Simulation summary

## O vacancy with 2 N in place of 2 O beside it near the interface of orthorhombic Hf0.5Zr0.5O2(100) on amorphous SiO2, 0.7 Å from interface 1, on the orthorhombic Hf0.5Zr0.5O2 side
HISS results
remark: one site in one model; a metastable level in HSE06; includes a wider rearrangement of the stack; the same calculation in HSE06 missed its lab check
defect charge transition energy (+1/0) above the valence band edge of orthorhombic Hf0.5Zr0.5O2: 3.01 eV